Calculated properties

1. monoclinic Pd<sub>2</sub>PtAu<sub>8</sub> in C2/m: r2SCAN nearest neighbours (Pd–Au) 2.83 Å, nearest neighbours (Au–Au) 2.85 Å, nearest neighbours (Pt–Au) 2.86 Å